DFT results

Compound  System  Theory  Remark  Outward kinetic energy left to the W once it has escaped (estimated after a recoil of 11.22 eV) [eV]  Outward kinetic energy left to the W once it has escaped (estimated after a recoil of 12.87 eV) [eV]  Outward kinetic energy left to the W once it has escaped (estimated after a recoil of 14.25 eV) [eV]
W(110), with half a layer of O in threefold hollows (2×1)  recoil ejection of W from the surface, kick along the outward normal to the W atom, which has 10 W-W and 1 W-O bonds to the surface and lies 1.20 Å below the highest atom, 1.13 nm² cell at 0 K  r²SCAN molecular dynamics  not checked against measurements; the free atom's calculated spin isn't the real one's  0.34  1.55  2.20